{"formula": "ferroelectric orthorhombic HfO2", "case": "(Y_Hf–Y_Hf) defect complex, charge -1, spin 1/2, about C1 symmetry, nucleus: Y with 7 O at 2.19 to 2.33 Å, part of the defect, 3.86 Å from the atom with the most spin", "xc": "DD-PBE0 on HSE06 geometries", "remark": "this charge is never the stable one; the electron may be partly the host's own", "net spin on the atom (in its Voronoi cell) [electrons]": -0.001}